compound  space group  case  method  remark  result
WNbSe4  C2/m  biaxially strained by -1% in the (100) plane  PBE+D3(BJ)  -  energy relative to the unstrained cell 2.968 meV/atom; mean in-plane stress, positive in tension -2.216 GPa
Na2Ag2Cl3Br  Pmm2  biaxially strained by +2.4% in the (001) plane  DFT-PBE  -  energy relative to the unstrained cell 3.248 meV/atom; mean in-plane stress, positive in tension 1.015 GPa
AlGaInN3  Cm  uniaxial [100] strain of +3%, laterally clamped  SevenNet-0 (machine-learned potential)  -  energy relative to the unstrained cell 9.226 meV/atom; uniaxial stress, positive in tension 7.599 GPa
Mo2WNb  Pm  biaxially strained by -3% in the (001) plane  PET-OMAD-S (machine-learned potential)  -  energy relative to the unstrained cell 29.30 meV/atom; mean in-plane stress, positive in tension -9.956 GPa
Ga3In2N2As3  Imm2  uniaxial strain ε = -0.5% along [100]  DFT-PBE  -  energy relative to the unstrained cell 0.189 meV/atom; uniaxial stress, positive in tension -0.564 GPa
Rh5B4  P63/mmc  uniaxial strain ε = -2% along [11-20]  MACE-MPA-0 (machine-learned potential)  -  energy relative to the unstrained cell 2.146 meV/atom; uniaxial stress, positive in tension -3.078 GPa
bcc Fe  -  uniaxial strain ε = -3.6% along [001]  EAM (force field)  -  energy relative to the unstrained cell 6.050 meV/atom; uniaxial stress, positive in tension -4.305 GPa
Fe3NiB2  Fmm2  +1% biaxial strain in the (001) plane  PET-OMat-S (machine-learned potential)  -  energy relative to the unstrained cell 2.276 meV/atom; mean in-plane stress, positive in tension 4.001 GPa
CuLuSrS3  Cmcm  biaxially strained by -1.5% in the (001) plane  DFT (r2SCAN)  -  energy relative to the unstrained cell 5.031 meV/atom; mean in-plane stress, positive in tension -2.407 GPa
Bi2Ru2O7  Fd-3m  -0.5% biaxial strain in the (110) plane  DFT (r2SCAN)  -  energy relative to the unstrained cell 0.786 meV/atom; mean in-plane stress, positive in tension -1.880 GPa
Ni6PtFe  P4/mmm  +1.12% [100]/[001] shear strain  EAM (force field)  -  energy relative to the unstrained cell 0.510 meV/atom; shear stress 1.304 GPa
Os2Si3  Pbcn  +3% biaxial strain in (001), no Poisson relaxation  PET-MAD-S 1.6 (machine-learned potential)  -  energy relative to the unstrained cell 34.31 meV/atom; mean in-plane stress, positive in tension 12.51 GPa
Zn2CdO3  Cm  uniaxial [100] strain of +3%, laterally clamped  CHGNet 0.3.0 (machine-learned potential)  -  energy relative to the unstrained cell 5.185 meV/atom; uniaxial stress, positive in tension 4.131 GPa
Ti2ZrSr3O9  P4/mmm  biaxially strained by +2% in the (110) plane  rigid-ion Morse (force field)  -  energy relative to the unstrained cell 10.39 meV/atom; mean in-plane stress, positive in tension 6.244 GPa
AlBNAs  R3m  -2.25% biaxial strain in the (0001) plane, other dimensions held  DFT-PBE  -  energy relative to the unstrained cell 16.27 meV/atom; mean in-plane stress, positive in tension -9.653 GPa
Rb4KNaAu2O2  P4/mmm  -4.5% biaxial strain in the (001) plane  CHGNet 0.3.0 (machine-learned potential)  -  energy relative to the unstrained cell 17.41 meV/atom; mean in-plane stress, positive in tension -1.783 GPa
Al2ScN3  Cm  uniaxial strain ε = +1.2% along [100]  SevenNet-0 (machine-learned potential)  -  energy relative to the unstrained cell 0.960 meV/atom; uniaxial stress, positive in tension 2.160 GPa
AlCoCu2  P-3m1  uniaxial strain ε = -0.75% along [0001]  EAM (force field)  -  energy relative to the unstrained cell 0.308 meV/atom; uniaxial stress, positive in tension -1.055 GPa
SnGeSb4Te8  Cm  biaxially strained by -2.4% in the (001) plane  PET-OMat-S+D3(BJ) (machine-learned potential)  -  energy relative to the unstrained cell 8.317 meV/atom; mean in-plane stress, positive in tension -1.812 GPa
AlCo2CuO4  C2/m  biaxially strained by +1.5% in the (001) plane  PET-OMAD-S (machine-learned potential)  -  energy relative to the unstrained cell 4.951 meV/atom; mean in-plane stress, positive in tension 5.340 GPa
BiTeI  -  free-standing 2D crystal, both in-plane lattice constants changed by -0.75%  PET-OMAD-S (machine-learned potential)  -  energy relative to the unstrained cell 0.586 meV/atom; mean in-plane stress, positive in tension -0.236 N/m
Sn2OF2  C2/m  biaxially strained by -0.8% in the (100) plane  rev-vdW-DF2  doubtful: the cell may not be fully relaxed  energy relative to the unstrained cell 0.611 meV/atom; mean in-plane stress, positive in tension -0.361 GPa
NbLiO3  C2/m  uniaxial strain ε = -0.8% along [100]  MACE-MPA-0 (machine-learned potential)  -  energy relative to the unstrained cell 0.382 meV/atom; uniaxial stress, positive in tension -1.158 GPa
MgHf2O5  Cmcm  -1% biaxial strain in the (010) plane  DFT-PBEsol  -  energy relative to the unstrained cell 2.434 meV/atom; mean in-plane stress, positive in tension -2.779 GPa
NiCo2RuSi8  P2/m  biaxially strained by -0.5% in the (001) plane  PET-OMat-S (machine-learned potential)  -  energy relative to the unstrained cell 0.379 meV/atom; mean in-plane stress, positive in tension -0.836 GPa
ZrCl4  P2/c  uniaxial [100] strain of +2.4%, laterally clamped  DFT (LDA)  -  energy relative to the unstrained cell 1.127 meV/atom; uniaxial stress, positive in tension 0.556 GPa
Au2CaBaSi2  Pmm2  uniaxial strain ε = -4.5% along [001]  DFT-PBEsol  doubtful  energy relative to the unstrained cell 14.48 meV/atom
Ni2CoFeB2  Fmm2  uniaxial [010] strain of +2.4%, laterally clamped  SevenNet-l3i5 (machine-learned potential)  -  energy relative to the unstrained cell 6.243 meV/atom; uniaxial stress, positive in tension 9.097 GPa
Al2CuAg  P2/m  biaxially strained by +2.4% in the (001) plane  EAM (force field)  doubtful: it relaxed to a cell whose proportions differ from the given one's by over 8%  energy relative to the unstrained cell 10.30 meV/atom; mean in-plane stress, positive in tension 4.081 GPa
anatase (TiO2)  -  uniaxial strain ε = +2% along [110]  SCAN  -  energy relative to the unstrained cell 2.406 meV/atom; uniaxial stress, positive in tension 3.735 GPa
zinc-blende ZnO  -  -4.5% biaxial strain in (110), no Poisson relaxation  DFT-PBEsol  -  energy relative to the unstrained cell 53.84 meV/atom; mean in-plane stress, positive in tension -17.13 GPa
Mg2CdZnO4  P3m1  +2.25% shear strain between [1-100] and [0001]  DFT (LDA)  -  energy relative to the unstrained cell 0.676 meV/atom; shear stress 0.759 GPa